rhombohedral Zn5S2Se3 in R-3m
functional: r2SCAN
enthalpy of formation: -0.6 eV per atom

CsZnAgSe2 in Cmme
functional: r2SCAN
enthalpy of formation: -0.9 eV per atom

rhombohedral YZrPSe in R3m
functional: RPA@r²SCAN
enthalpy of formation: -1.7 eV per atom

rhombohedral Cd4SSe2Te in R3m
functional: r²SCAN+SOC
enthalpy of formation: -0.7 eV per atom

monoclinic NiAgO2 in P2/m
functional: PBEsol
enthalpy of formation: -0.6 eV per atom

tetragonal tungsten digermanide in I4/mmm
functional: HSE06
enthalpy of formation: 0.1 eV per atom

rhombohedral magnesium zirconium trioxide in R-3c
functional: MACE-MPA-0 (machine-learned potential)
enthalpy of formation: -3.1 eV per atom

CuCdGaTe3 in Cm
functional: r2SCAN
enthalpy of formation: -0.4 eV per atom

cubic La2Rh in Fm-3m
functional: PBEsol
enthalpy of formation: -0.4 eV per atom

SrLaAg2Bi2 in P-3m1
functional: optPBE-vdW
enthalpy of formation: -0.6 eV per atom

trigonal Hf4Si2CN in P-3m1
functional: r2SCAN
enthalpy of formation: -1.0 eV per atom

orthorhombic Y2HfNiCu2Al3 in Amm2
functional: LDA
remark: doubtful: it relaxed to a cell whose proportions differ from the given one's by over 8%
enthalpy of formation: -0.5 eV per atom

In2Sb2Te5Se in Pm
functional: r²SCAN+D3(BJ)
enthalpy of formation: -0.3 eV per atom

Rb2LuGaBr3Cl3 in P1
functional: PET-OMAD-S (machine-learned potential)
enthalpy of formation: -1.7 eV per atom

monoclinic Pb4Hg2S3Se3 in C2/m
functional: PBEsol
enthalpy of formation: -0.4 eV per atom

orthorhombic LaCuGa2Al in Imm2
functional: BEEF-vdW
enthalpy of formation: -0.5 eV per atom